DFT results

| Formula | Space group | Case | Method | Remark | Static relative permittivity | expt. |
|---|---|---|---|---|---|---|
| ZnPb<sub>3</sub>O<sub>4</sub> | P4mm | +0.5% uniaxial strain along [100] | PBE+D3(BJ) | - | 16 | - |
| rock salt barium sulfide | Fm-3m | - | r2SCAN | - | 13 | static permittivity 11.3 |
| BAlN<sub>2</sub> | P-4m2 | - | PBE | - | 11 | - |
| lutetium oxide | P-3m1 | - | LDA | - | 17 | Lu2O3 (cubic, Ia-3): static permittivity 12.5 (bulk value) |
| seifertite (SiO2) | Pbcn | - | PBEsol | - | 11 | SiO2 (phase not stated): static permittivity 3.9 |
| wurtzite aluminum antimonide | - | -0.75% biaxial strain in the (10-10) plane | PBEsol | doubtful | 13 | unstrained AlSb (zincblende, F-43m): static permittivity 11 |
| SnSiO4 | Cmmm | -3% biaxial strain in the (001) plane | PBE | - | 15 | - |
| β-Ge3N4 | P63/m | +0.8% uniaxial strain along [0001] | PBE | - | 10 | Ge3N4 (phase not stated): static permittivity 6.5 (film) |
| 4H-silicon carbide | - | at 6 GPa | PBEsol | - | 10 | SiC (4H, P63mc) at ambient pressure: static permittivity 10 |
| strontiofluorite (strontium fluoride) | - | - | r2SCAN+D3(BJ)-ATM | - | 6 | static permittivity 6.5 (300 K, 500 Hz to 100 GHz) |
| SrCa2F6 | P-3m1 | -2.4% biaxial strain in the (0001) plane | PBEsol | - | 8 | - |
| cubic BaZrO3 | Pm-3m | -0.75% biaxial strain in the (001) plane | PBE | - | 63 | unstrained BaZrO3 (cubic perovskite, Pm-3m): static permittivity 43 |